Q: What does TASK give for the Si_C substitutional defect near the SiO2-on-4H-SiC polar-face interfaces (model 3) (3.0 Å into 4H-SiC from interface 2 (C face, (000-1), 4H-SiC/SiO2), site bonded to 4 Si) (remark: one site in one model; the same calculation in HSE06 missed its lab check)?
A: The defect level (+1/0) above EV of 4H-SiC is 0.18 eV.